Simulation summary

La2MgSiO6 (R-3), (02-21) surface / r²SCAN / surface energy 1.46 J m-2
Ga6Ge2BiAs3(310) (Cm) / r²SCAN / surface energy 0.49 J m-2
Al3TaN4 (P3m1), (01-12) surface / r²SCAN / surface energy 2.13 J m-2
Tl3Lu3WO12(0001) (R3) / r²SCAN / surface energy 0.69 J m-2
NaCaSbO4(10-2) (P21/c) / r²SCAN / surface energy 0.99 J m-2
CsPd2As2(103) (I4/mmm) / r²SCAN (remark: perhaps lowered by a distortion) / surface energy 0.42 J m-2
V3WRe5Al(107) (I4/mmm) / r²SCAN / surface energy 3.63 J m-2
Pd6B(101) (C2/c) / r2SCAN+rVV10 / surface energy 1.96 J m-2
Cd3ZnTe2Se2 (Pmn21), (100) surface / r2SCAN+rVV10 / surface energy 0.37 J m-2
Ba4Sm2Cu5TaO14(100) (P4/mbm) / r²SCAN / surface energy 1.19 J m-2
ZnO (zinc oxide) (Cmmm), (021) face / r²SCAN / surface energy 0.88 J m-2
CsTaN2 (I-42d), (112) surface / r²SCAN (remark: may be polar) / surface energy 1.57 J m-2
LiSr3AlAs2Se2(20-3) (P2/m) / r2SCAN+rVV10 / surface energy 0.56 J m-2
TiWC2(10-10) (P63/mmc) / r²SCAN / surface energy 2.87 J m-2
Sr4Hf3O10(100) (I4/mmm) / r²SCAN / surface energy 1.17 J m-2
AgNiF6(111) (P-1), a different cut / r2SCAN+U+rVV10 / surface energy 1.21 J m-2